First-principles data

## interstitial oxygen near the interface between amorphous Al2O3 and the underlying amorphous InGa3Zn2O8, 0.9 Å into the amorphous InGa3Zn2O8 from interface 2, bonded to 1 Al + 1 Ga + 1 O at charge +2, bonded to 1 Ga + 1 In + 1 Zn at charge -2
DFT (r2SCAN) results
remark: one site in one model; includes a wider rearrangement of the stack; the defect moves or rebonds away from this site; not converged with the cell's size; its depth differs with its charge; the same calculation in HSE06 missed its lab check
effective correlation energy U (charge 0): 0.76 eV
effective correlation energy U (charge -1): -0.24 eV

## molecular O2 at an interstitial site in a-Ga-Zn-O (Ga:Zn atomic ratio 1:5), at a site beside a void where it rests at charge 0 as a triplet O2 molecule, with O bonded to Zn at 2.44 Å, and O bonded to Zn at 2.40 Å
hybrid DFT (HSE06) results
remark: a learned potential made the glass; not checked against measurements, and a related check on crystals missed; one site in one model
effective correlation energy U: 0.12 eV

## O vacancy close to the interface between SiO2 and 4H-SiC(1-100), a-SiO2 side, 3.2 Å from interface 2, site with 2 Si nearest neighbors
DFT (r2SCAN) results
remark: one site in one model; not converged with the cell's size; the same calculation in HSE06 missed its lab check
effective correlation energy U (charge +1): -0.98 eV

## Ge dangling bond bonded to two O atoms and one Ge atom near the interface between GeO2 and Ge(001) in model 2, within non-crystalline GeO2, 1.2 Å from interface no. 1
TASK results
remark: one site in one model; the same calculation in HSE06 missed its lab check
effective correlation energy U (charge 0): 0.07 eV

## oxygen interstitial defect in amorphous In-Ga-Zn oxide of metal composition In:Ga:Zn = 3:2:1, at a site where it rests at charge 0 as a peroxide ion, with O bonded to In at 2.11 Å, In at 2.34 Å, In at 2.56 Å, and O bonded to In at 2.17 Å, In at 2.26 Å, In at 2.31 Å
HISS results
remark: a learned potential made the glass; not checked against measurements, and a related check on crystals missed; a single hole may be bound too weakly; one site in one model; includes a lasting rearrangement of the glass
effective correlation energy U: -0.99 eV

## interstitial oxygen near the interface between amorphous SiO2 and the underlying amorphous InGaZnO4, distance to interface 2 = 1.1 Å, in a-InGaZnO4, CN(In) = 3 at q = +2, CN(Ga) = 1 and CN(Zn) = 2 at q = -2
HISS results
remark: one site in one model; the defect moves or rebonds away from this site; the same calculation in HSE06 missed its lab check
effective correlation energy U (charge 0): 0.93 eV

## threefold-coordinated Si atom with one dangling bond and three O neighbours, near the interface between SiO2 and Si0.75Ge0.25(110) strained to the Si lattice, within non-crystalline SiO2, 4.3 Å from interface no. 2
hybrid DFT (HSE06) results
remark: one site in one model; this method missed its lab check
effective correlation energy U (charge 0): 1.16 eV

## O vacancy near the interface of Hf0.5Zr0.5O2/SiO2 on Si(001), 0.8 Å into the amorphous SiO2 from interface 3, the second interface of SiO2 with Hf0.5Zr0.5O2, at a site bonded to 1 Hf + 1 Si + 1 Zr
hybrid DFT (HSE06) results
remark: one site in one model; the defect moves or rebonds away from this site; not converged with the cell's size; this method missed its lab check
effective correlation energy U (charge +1): -1.17 eV

## substitutional N at the O site in a-InGaZnO with In:Ga:Zn = 2:1:3, O site, defect-free cell: d(O–Ga) = 1.86 Å, d(O–Zn) = 1.99, 2.07 Å, d(O–In) = 2.24 Å
DFT (r2SCAN) results
remark: a learned potential made the glass; not checked against measurements, and a related check on crystals missed; a single hole may be bound too weakly; one site in one model
effective correlation energy U: -0.13 eV

## singly coordinated O bonded to one Al near the a-Al2O3/monolayer MoS2 interface, within non-crystalline Al2O3, 0.3 Å from interface no. 2
HSE06+D3(BJ) results
remark: one site in one model; a nearby site is lower; a lower state of another sort isn't counted; includes a wider rearrangement of the stack; the carrier is trapped on other atoms nearby; not converged with the cell's size; this method missed its lab check
effective correlation energy U (charge 0): -0.45 eV

## N_O defect in melt-quenched amorphous InGaZnO4 (quench rate: 270 K/ps), O site, defect-free cell: d(O–Ga) = 1.90 Å, d(O–Zn) = 1.98, 2.05 Å, d(O–In) = 2.19 Å
HISS results
remark: a learned potential made the glass; not checked against measurements, and a related check on crystals missed; a single hole may be bound too weakly; one site in one model
effective correlation energy U: 0.08 eV

## interstitial O in non-crystalline In-Ga oxide of metal ratio In:Ga = 1:1, site that forms a peroxide in charge state 0, with one O bonded to Ga at 1.92 Å and In at 2.27 Å and the other to Ga at 1.91 and 2.05 Å
hybrid DFT (HSE06) results
remark: a learned potential made the glass; not checked against measurements, and a related check on crystals missed; a single hole may be bound too weakly; one site in one model
effective correlation energy U: -0.92 eV

## interstitially incorporated H close to where an amorphous HfO2 film meets a single layer of WSe2, 0.3 Å into the monolayer WSe2 from interface 1, bonded to 1 O at charge +1, bonded to 1 Hf at charge -1
HISS results
remark: one site in one model; its depth differs with its charge; the same calculation in HSE06 missed its lab check
effective correlation energy U (charge 0): -3.01 eV

## substitutional N at the O site in a-InGaZnO with In:Ga:Zn = 10:1:1, O site originally coordinated by four In atoms at 2.09, 2.15, 2.26 and 2.42 Å
DD-PBE0 results
remark: a learned potential made the glass; not checked against measurements, and a related check on crystals missed; a single hole may be bound too weakly; one site in one model; includes a lasting rearrangement of the glass
effective correlation energy U: -0.49 eV

## O vacancy near the interface of HfO2/SiO2 on Si(001), 1.3 Å from the lower Si(001) interface (interface 4) into the amorphous SiO2, bonded to 2 Si atoms
HISS results
remark: one site in one model; the same calculation in HSE06 missed its lab check
effective correlation energy U (charge +1): -1.03 eV

## substitutional N at the O site in a-InGaZnO with In:Ga:Zn = 1:4:1, O site originally coordinated by three Ga atoms at 1.85, 1.91 and 2.01 Å
HSE06 (relaxed in HSE06) results
remark: a learned potential made the glass; not checked against measurements, and a related check on crystals missed; one site in one model
effective correlation energy U: -0.57 eV

## V_Ga near the interface of pseudomorphic Al0.5Ga0.5N on GaN(0001), 6.0 Å into the Al0.5Ga0.5N from interface 2, the N-face (000-1) of GaN against Al0.5Ga0.5N, site bonded to 4 N
HISS results
remark: one site in one model; a nearby site is lower; a lower state of another sort isn't counted; the same calculation in HSE06 missed its lab check
effective correlation energy U (charge -2): 0.43 eV

## O-site N in amorphous Ga-Zn mixed oxide ([Ga]:[Zn] = 2:1), O site, original bond lengths Ga–O 1.94 Å, Zn–O 1.97 Å, Zn–O 1.98 Å, Ga–O 2.13 Å
DD-PBE0 results
remark: a learned potential made the glass; not checked against measurements, and a related check on crystals missed; a single hole may be bound too weakly; one site in one model
effective correlation energy U: -0.30 eV

## substitutional N at the O site in a-InGaZnO with In:Ga:Zn = 1:1:2, O site whose first coordination shell was Zn at 1.93, 2.01 and 2.11 Å plus In at 2.08 Å
DFT (r2SCAN) results
remark: a learned potential made the glass; not checked against measurements, and a related check on crystals missed; a single hole may be bound too weakly; one site in one model
effective correlation energy U: 0.26 eV

## O-site N in amorphous Ga-Zn mixed oxide ([Ga]:[Zn] = 1:1), O site originally coordinated by three Ga atoms at 1.88, 1.88 and 1.97 Å
DFT (r2SCAN) results
remark: a learned potential made the glass; not checked against measurements, and a related check on crystals missed; a single hole may be bound too weakly; one site in one model
effective correlation energy U: 0.62 eV

## O vacancy near the interface of amorphous HfO2 on monolayer WS2, a-HfO2 side, 6.1 Å from interface 1, site with 3 Hf nearest neighbors
r2SCAN+rVV10 results
remark: one site in one model; includes a wider rearrangement of the stack; not converged with the cell's size; a lower structure may be missing; the same calculation in HSE06 missed its lab check
effective correlation energy U (charge +1): 0.11 eV

## oxygen interstitial defect in amorphous In-Ga-Zn oxide of metal composition In:Ga:Zn = 2:1:1, at a site where it rests at charge 0 as a peroxide ion, with O bonded to Zn at 2.09 Å, Zn at 2.13 Å, In at 2.36 Å, and O bonded to Ga at 1.95 Å, Zn at 2.08 Å, In at 2.36 Å
HISS results
remark: a learned potential made the glass; not checked against measurements, and a related check on crystals missed; a single hole may be bound too weakly; one site in one model; includes a lasting rearrangement of the glass
effective correlation energy U: -1.47 eV

## O-site N in amorphous In-Zn mixed oxide ([In]:[Zn] = 1:1), O site originally coordinated by three In atoms at 2.08, 2.12 and 2.15 Å
DD-PBE0 results
remark: a learned potential made the glass; not checked against measurements, and a related check on crystals missed; a single hole may be bound too weakly; one site in one model; may include the glass's own relaxation; includes a lasting rearrangement of the glass
effective correlation energy U: 1.10 eV

## Si vacancy near the pseudomorphic Si0.75Ge0.25/Si(001) interface, 4.8-Å depth into Si0.75Ge0.25 relative to interface 1, bonded to 4 Si atoms
HISS results
remark: one site in one model; a nearby site is lower; a lower state of another sort isn't counted; includes a wider rearrangement of the stack; the same calculation in HSE06 missed its lab check
effective correlation energy U (charge -1): 0.30 eV

## interstitial O in non-crystalline In-Ga oxide of metal ratio In:Ga = 3:1, at a site where it rests at charge 0 as a peroxide ion, with O bonded to In at 2.12 Å, In at 2.13 Å, In at 2.63 Å, and O bonded to In at 2.16 Å, In at 2.41 Å, In at 2.54 Å
DD-PBE0 results
remark: a learned potential made the glass; not checked against measurements, and a related check on crystals missed; a single hole may be bound too weakly; one site in one model
effective correlation energy U: -0.96 eV

## N on O's site in amorphous In-Ga-Zn oxide (In:Ga:Zn = 3:1:1), at an O site originally bonded to In at 2.03 Å, In at 2.06 Å, In at 2.09 Å
HISS results
remark: a learned potential made the glass; not checked against measurements, and a related check on crystals missed; a single hole may be bound too weakly; one site in one model
effective correlation energy U: 0.10 eV

## O interstitial defect in amorphous In2O3, at a site where it rests at charge 0 as a peroxide ion, with O bonded to In at 2.13 Å, and O bonded to In at 2.11 Å, In at 2.17 Å
HISS results
remark: a learned potential made the glass; not checked against measurements, and a related check on crystals missed; a single hole may be bound too weakly; one site in one model; includes a lasting rearrangement of the glass
effective correlation energy U: -0.70 eV

## interstitial H near the interface of amorphous Al2O3 on amorphous SiO2, 3.5 Å into the amorphous SiO2 from interface 2, bonded to 1 O at charge +1, bonded to 2 Al at charge -1
DFT (r2SCAN) results
remark: one site in one model; not converged with the cell's size; its depth differs with its charge; the same calculation in HSE06 missed its lab check
effective correlation energy U (charge 0): -2.88 eV

## interstitial oxygen near the interface between amorphous HfO2 and the underlying amorphous InGaZn4O7, distance to interface 1 = 1.2 Å, in a-HfO2, CN(O) = 2 at q = +2, CN(Hf) = 2 and CN(Zn) = 1 at q = -2
hybrid DFT (HSE06) results
remark: one site in one model; the defect moves or rebonds away from this site; this method missed its lab check
effective correlation energy U (charge 0): 1.79 eV

## interstitial oxygen near the interface between amorphous HfO2 and the underlying amorphous InGaZnO4, distance to interface 1 = 1.4 Å, in a-InGaZnO4, CN(O) = 1 at q = +2, CN(Ga) = 1 and CN(Zn) = 3 at q = -2
HISS results
remark: one site in one model; includes a wider rearrangement of the stack; the defect moves or rebonds away from this site; the same calculation in HSE06 missed its lab check
effective correlation energy U (charge 0): 1.86 eV
effective correlation energy U (charge -1): -0.81 eV

## an N vacancy near the interface of SiO2 on Si3N4, 4.6 Å into the amorphous Si3N4 from interface 1, at a site bonded to 3 Si
HISS results
remark: one site in one model; not converged with the cell's size; the same calculation in HSE06 missed its lab check
effective correlation energy U (charge +1): 2.73 eV
effective correlation energy U (charge 0): 0.20 eV
effective correlation energy U (charge -2): 0.27 eV

## oxygen interstitial defect in amorphous In-Ga-Zn oxide of metal composition In:Ga:Zn = 5:1:3, peroxo site, q = 0 geometry: d(O–Zn) = 1.97 Å, d(O–In) = 2.35 Å, d(O′–In) = 2.11 and 2.16 Å
HSE06 (relaxed in HSE06) results
remark: a learned potential made the glass; not checked against measurements, and a related check on crystals missed; one site in one model
effective correlation energy U: -0.28 eV